formula; space group; case; functional; remark; result; lab value
BaO9Ti4; Pmmn; -; r2SCAN; -; "Fröhlich α (electrons) 3.94; e⁻ polaron binding energy 309 meV; polaron effective mass m*p (electron) 7.6 m_e"; -
Mn2Te4Ti; C2/m; -; r2SCAN+SOC; -; "magnetocrystalline anisotropy energy per unit volume 0.27 MJ/m³; anisotropy energy E_ani 0.10 meV per magnetic atom; μ₀H_K 1.1 T; κ (magnetic hardness) 0.92; theoretical (BH)_max 81 kJ/m³"; -
Ca3Al2N4; C2/c; Mn on Al's site, in the growth that favours it most; r2SCAN with HSE06 band edges; -; formation energy with the Fermi level at midgap 1.10 eV; -
YVO4; I41/amd; on the r2SCAN structure; r2SCAN with independent particles and G0W0's gap, at long wavelengths; -; "optical refractive index 1.99; double refraction 0.159"; refractive index = 2.1 (tetragonal, single crystal, average index), size of the birefringence = 0.2268 (single crystal, at 589 nm, positive uniaxial)
HfZr2NiAu2Al3; Amm2; 197Au Mössbauer spectrum; r2SCAN; -; "nuclear quadrupole splitting of Au -1.86 mm/s; main component Vzz of the EFG tensor at Au -17.4 ×10²¹ V/m²; EFG asymmetry parameter η at the Au site 0.20"; -
CuNb13O33; C2/m; Mg on Cu's site, in the growth that favours it most; r2SCAN with HSE06 band edges; "further charges may be stable; By its imaginary polar vibration the perfect crystal would distort at 0 K, and these numbers are for the undistorted form"; "formation energy E_f of the defect with charge +1 for a Fermi level at the top of the valence band 0.26 eV; formation energy E_f of the defect with charge 0 for a Fermi level at the top of the valence band 2.23 eV"; -
Al2MnPt9; P4/mmm; -; r2SCAN+SOC; -; "magnetocrystalline anisotropy energy per unit volume -0.76 MJ/m³; anisotropy energy E_ani -0.84 meV per magnetic atom"; -
F6InMnV; C2; -; r2SCAN+U; -; "root-mean-square displacement of Mn along one axis at 298 K 0.147 Å; root-mean-square displacement of In along one axis at 298 K 0.189 Å; root-mean-square displacement of V along one axis at 298 K 0.136 Å; root-mean-square displacement of F along one axis at 298 K 0.181 Å"; -
Bi2O2S3Sr2; C2/m; substitutional europium on the bismuth site, in the growth that favours it most; r2SCAN with HSE06 band edges; -; formation energy with the Fermi level at midgap 0.71 eV; -
F6IrSr; Fm-3m; -; r2SCAN; -; "magnitude of the spin contribution to the iridium magnetic moment in the presence of SOC 0.00 μB; total spin moment M_spin with spin–orbit coupling (SOC) 0.01 μB per formula unit"; -
CaSn2F6; P-1; O on F's site, site 2i at 0.41 0.94 0.11; r2SCAN+rVV10 with HSE06 band edges; -; "trap level Et − Ev (3+/2+) 0.31 eV; trap level Et − Ev (2+/1+) 0.35 eV"; -
AuCuLa2; Pmn21; -; r2SCAN; -; "main component Vzz of the EFG tensor at Au -23.1 ×10²¹ V/m²; EFG asymmetry parameter η at the Au site 0.38"; -